Calculated properties

compound & system & functional & remark & result \\
\hline
I transfer from Al(N(CH$_{3}$)$_{2}$)2I* to the Al/Sc-terminated Al$_{3}$Sc(111) surface to give Al(N(CH$_{3}$)$_{2}$)2* and I* & - & r²SCAN+rVV10//rev-vdW-DF2 & this method puts whole depositions too far uphill & reaction energy (each species adsorbed separately) -0.14 eV \\
splitting of chemisorbed Al(CH$_{3}$)$_{2}$ClF into adsorbed Al(CH$_{3}$)$_{2}$F and a chlorine adatom on Al-terminated Al$_{3}$Ti(110) & - & rev-vdW-DF2 & this method puts whole depositions too far uphill & reaction energy (each species adsorbed separately) 0.13 eV \\
OH-terminated a-WO$_{3}$ (4.1 OH/nm²) as a model for tungsten native oxide & reaction [C2H5O]* + MoO2Cl2 → Cl* + [C2H5O]MoO2Cl at a full inhibitor layer of ethanol (bound by EtOH + OH* → C2H5O* + H2O; 3.4 per nm²), A = 1.46 nm² per cell & HSE06-D3(BJ)//r²SCAN+rVV10 & not checked against measurements; one patch of a glass that a learned potential made & reaction energy (from the separated reactants to the separated products) 1.24 eV \\
TiO$_{2}$ in the amorphous state & reaction Ti-O + NH3 → Ti-NH2 + H-O of one molecule with one Ti-O bond, mean from a sample of 3 typical bonds & r²SCAN on r²SCAN+rVV10 geometries & the same calculation in r2SCAN+rVV10 missed its lab check on reaction energies; a learned potential made the glass; the search is unsure in glasses with a metal; at some sites the attacked bond doesn't fully break & reaction energy (from the free gas and the empty glass, negative if favourable) 1.66 eV \\
amorphous Si3N4 with 4.3 NH2 and 4.3 NH per nm² & reaction N-H* + RuO4 → N-RuO3(OH)*, 1.16 nm² cell & rev-vdW-DF2//r²SCAN+rVV10 & not checked against measurements; its edge-sharing tetrahedra may be unusually reactive; its electronic state is in doubt; one patch of a glass that a learned potential made; the slab has a lower form & reaction energy (from the separated reactants to the adsorbed products) -0.06 eV \\
CH$_{3}$C(CH)OH(ads) → CH$_{2}$C(CH)OH(ads) + H(ads) on the Ni(111) surface & - & optB88-vdW//rev-vdW-DF2 & not checked against measurements & reaction energy (each species adsorbed separately) -0.02 eV \\
dissociation of adsorbed AlH(CH$_{3}$)Cl into adsorbed Al(CH$_{3}$)Cl and H on the Al/Co-terminated CoAl(110) surface & - & r²SCAN+rVV10//rev-vdW-DF2 & this method puts whole depositions too far uphill; the slab's lower magnetic state isn't used & reaction energy (each species adsorbed separately) -0.24 eV \\
Si$_{4}$O$_{5}$N$_{2}$ in the amorphous state & reaction Si-N + HF → Si-F + H-N of one molecule with one Si-N bond, one site selected as typical, initial bond length 1.71 Å, attacked Si linked to 1 O and 3 N, leaving-group N to 3 Si at 113° and 119° to the bond being broken & r²SCAN on r²SCAN+rVV10 geometries & the same calculation in r2SCAN+rVV10 missed its lab check on reaction energies; a learned potential made the glass; the attacked bond doesn't fully break & reaction energy (from the free gas and the empty glass, negative if favourable) 0.46 eV \\
amorphous SiOCN with 11 at.% H (Si$_{40}$O$_{40}$N$_{18}$C$_{10}$H$_{14}$ model) & reaction Si-C + NH3 → Si-NH2 + H-C of one molecule with one Si-C bond, Si–C scission at a site chosen as representative, 1.88 Å bond, target Si bound to 2 O, 1 N and 1 C, leaving-group C to 2 H and 2 Si at 106°, 106° and 129° to the cleaved bond & rev-vdW-DF2 on r²SCAN+rVV10 geometries & the same calculation in r2SCAN+rVV10 missed its lab check on reaction energies; the glass is a bond-switching model & reaction energy (from the free gas and the empty glass, negative if favourable) 1.05 eV \\
otherwise H-covered Si(001)-2×1 & reaction SnCl4(g) → SnCl3* + Cl* (dissociative adsorption; SnCl3 goes to the Ge atom and Cl to the Si atom) at the two atoms of one dimer (bare Si and bare Ge), 2.36 nm² cell & r²SCAN+rVV10 & not checked against measurements & reaction energy (from the separated reactants to the product) -3.17 eV \\
amorphous Al$_{2}$O$_{3}$ surface with an OH density of 7.2 nm⁻² & reaction Mo(CO)6 → Mo(CO)5* + CO at a full inhibitor layer of aniline (bound by aniline + OH* → C6H6N* + H2O; 4.5 per nm²), less one molecule per cell,, A = 1.11 nm² per cell & HSE06-D3(BJ)//r²SCAN+rVV10 & not checked against measurements; one patch of a glass that a learned potential made; the slab has a lower form & reaction energy (from the separated reactants to the adsorbed products) 1.94 eV; reaction energy (from the separated reactants to the separated products) 2.10 eV \\
the reaction CH3OH* → CH3* + OH* on Rh(211) & - & rev-vdW-DF2 & not checked against measurements & reaction energy (each species adsorbed separately) -0.90 eV \\